Simulation summary

Formula; Symmetry; Theory; Result
K4AtBr3; Cmmm; r2SCAN+rVV10; mean atomic volume 37.8 Å³ per atom
Mg₄Au₃; R-3m, No. 166; DFT (r2SCAN); "λ at the reflectance dip 600 nm; reflectivity at the bottom of the spectral dip 71 %"
Tl₂TbBiSe₄; P2/m, No. 10; r2SCAN+rVV10 shifted to the HSE06 gap; "refractive index extrapolated to infinite wavelength 3.30; electronic contribution to the dielectric constant 10.9; n(589 nm) 4.10; long-wavelength Δn 0.128; Δn at 589 nm 0.225; photon energy at which the direct absorption coefficient reaches 1 μm⁻¹ 1.74 eV"
Na₂CeVCl₈; P2/m, No. 10; r2SCAN+U+rVV10; "V–Cl nearest-neighbor distance 2.35 Å; Ce–Cl nearest-neighbor distance 2.68 Å; Na–Cl nearest-neighbor distance 2.72 Å"
TaVPd₄; Pmmm, No. 47; DFT (r2SCAN); DOS(E_F) 0.60 per eV per atom
C₁₃H₂₁NO₂S₂; P2₁, No. 4; r2SCAN+rVV10; "hole eff. mass (4° from a) 9.1 mₑ; m_h* (∥ b) 20 mₑ; valence-band hole effective mass at an angle of 4° to the reciprocal axis c* 38 mₑ"
C17H16O2S; P-1; hybrid DFT (HSE06); "calculated minimum vertical gap between the valence and conduction bands 3.88 eV; calculated band gap in the presence of spin-orbit coupling 3.87 eV"
Mg₄SnBiN; Cmcm, No. 63; DFT (r2SCAN); "Mg–N nearest-neighbor distance 2.13 Å; Mg–Sn nearest-neighbor distance 2.93 Å; Mg–Bi nearest-neighbor distance 3.02 Å"
Ni₂GaSe₂S; Cc, No. 9; DFT (r2SCAN); ρ × λ (worst axis) 814 ×10⁻¹⁶ Ω m²
MgCd₃(CO₃)₄; R-3, No. 148; DFT (r2SCAN); mean atomic volume 10.9 Å³ per atom
rocksalt ThN; -; DFT (r2SCAN); "450 nm reflectance 14 %; 550 nm reflectance 58 %; 633 nm reflectance 67 %; 650 nm reflectance 67 %"
ErVB₄; Pbam, No. 55; DFT (r2SCAN); "ε_2^inter(0.5 eV) 38; ε_2^inter(0.75 eV) 29; ε_2^inter(1 eV) 28; ε_2^inter(1.25 eV) 24; ε_2^inter(1.5 eV) 20; ε_2^inter(2 eV) 17"
Tl₂AgCuBr₆; P2₁/c, No. 14; r2SCAN+U+rVV10; "Cu–Br nearest-neighbor distance 2.42 Å; Ag–Br nearest-neighbor distance 2.57 Å; Tl–Br nearest-neighbor distance 3.38 Å"
Ba2FeReO6; I4/mmm; r2SCAN+U; "average Bader volume of Ba 21.1 Å3; average Bader volume of Fe 9.2 Å3; average Bader volume of Re 9.2 Å3; average Bader volume of O 12.2 Å3"
AuGaBi₃; Ima2, No. 46; r2SCAN+rVV10; "bismuth 6s band centre (filled states only, Fermi level at zero) -10.93 eV; number of 6p electrons per bismuth atom in filled states 3.1; bismuth 6p band centre (filled states only, Fermi level at zero) -2.79 eV"
SrCu₄BiP₂; P4/mmm, No. 123; DFT (r2SCAN); "number of 3p electrons per phosphorus atom in filled states 4.4; phosphorus 3p band centre (filled states only, Fermi level at zero) -3.45 eV"
Cm₄VO₄Se₄; C2/m, No. 12; r2SCAN shifted to the HSE06 gap; "refractive index extrapolated to infinite wavelength 2.65; electronic contribution to the dielectric constant 7.03; n(589 nm) 2.81; long-wavelength Δn 0.187; Δn at 589 nm 0.620; photon energy at which the direct absorption coefficient reaches 1 μm⁻¹ 1.91 eV"
TiPt₂Au; Pmmn, No. 59; DFT (r2SCAN); "stiffness coefficient c44 71.1 GPa; stiffness coefficient c55 60.3 GPa; stiffness coefficient c66 48.6 GPa"
La₄MgSn₁₂; Im-3m, No. 229; DFT (r2SCAN); "V_zz(La) 1.89 ×10²¹ V/m²; electric field gradient asymmetry η at the lanthanum nucleus 0.00; magnitude of the La quadrupole coupling constant 9.40 MHz; highest zero-field quadrupole resonance frequency of the La nuclei 2.02 MHz; V_zz(Mg) 0.00 ×10²¹ V/m²"
TiPd₂Pt₅; Pbam, No. 55; DFT (r2SCAN); "450 nm reflectance 68 %; 550 nm reflectance 71 %; 633 nm reflectance 72 %; 650 nm reflectance 73 %"
KMo₃Te₃; P6₃/m, No. 176; r2SCAN+rVV10; DOS(E_F) 0.12 per eV per atom
Y₃FeCo₆Ni₂; R-3m, No. 166; DFT (r2SCAN); mean atomic volume 14.6 Å³ per atom
LaMg₁₁Pd; C2/m, No. 12; DFT (r2SCAN); "Mg–Pd nearest-neighbor distance 2.80 Å; nearest-neighbour Mg–Mg distance 2.84 Å; La–Mg nearest-neighbor distance 3.56 Å"
Ti2Cu2In; P4/mbm; DFT (r2SCAN); "stiffness coefficient c11 217 GPa; stiffness coefficient c12 73.0 GPa; stiffness coefficient c13 99.2 GPa; stiffness coefficient c33 177 GPa; stiffness coefficient c44 88.9 GPa; stiffness coefficient c66 77.2 GPa"